First-principles data

1. AlN(0001) with 75% F coverage relative to the top-layer Al sites, Br atom (bonded to Al of the surface; accepting an H bond from F) of reacted HBr (split into Br (on Al) and H (on F)), coverage 1.00 × 10¹⁴ cm⁻²: r2SCAN on r2SCAN+rVV10 geometries (remark: the slab has an unscreened polarization field; other products may be lower) Bader charge on Br in the ground state -0.64 e, Bader atomic charge q(Br) in the core-hole final state, hole charge counted 0.09 e, Bader electrons gained by the adsorbate upon core-hole creation (overestimates the charge transfer) 0.26